First-principles data

| compound | symmetry | case | theory | remark | result |
|---|---|---|---|---|---|
| monoclinic ZrO2 | P21/c | interstitial Co, in the lowest form on its migration path | PBEsol | a rival form or path lies close; not checked against measurements | relaxation volume of the defect with charge +2, electron chemical potential at the VBM 4.8 Å3; ΔV_rel (q = +2, EF = EC) 6.8 Å3 |
| outward diffusion of F at the stepped Ir(211) surface | - | the most weakly bound atom of an adsorbed layer of 9.6 F atoms/nm² (7 per cell), with the others left on the surface, from its most stable site 2.15 to 4.3 Å deep to that up to 2.15 Å deep | r2SCAN+rVV10 on rescaled rev-vdW-DF2 geometries | not checked against measurements; the saddle leads to a state with a displaced host atom | Ea (overall, without ZPE) 0.31 eV |
| amorphous In-Zn oxide (In:Zn = 1:2) | - | O atom (bonded to 2 In and 2 Zn; to 1 In and 3 Zn without the defect; 3.72 Å from the defect) at interstitial H (charge +1; as a hydroxyl; nearest metals Zn at 2.3 Å, In at 2.7 Å, Zn at 2.8 Å, In at 2.9 Å and Zn at 3.0 Å) | r2SCAN | not checked against measurements; a learned potential made the glass; includes a lasting rearrangement of the glass; without the cell's charged background, about 0.2 eV higher per unit of positive charge; with the core hole its sign may differ | initial-state O 1s core-level shift (CLS) from the mean O binding energy in the defect-free film -0.21 eV; ΔEB(O 1s, initial state) with respect to the same site in the defect-free cell -0.39 eV |
| hydroxylated α-quartz SiO2(0001) with 9.7 geminal Si–OH per nm² | - | gain peak (mostly the O-H stretch of weakly hydrogen-bonded OH bonded to Si) in the infrared difference spectrum (after less before, reacting groups only, field normal to the surface, 20 cm-1 line width) of the step O-H* + HfCl4 → O-HfCl3* + HCl, 1.4 nm² supercell | r2SCAN+rVV10 | not checked against measurements; the product may have lower forms | IR intensity increase ΔI per cell, as one line of the same peak height 73 km/mol |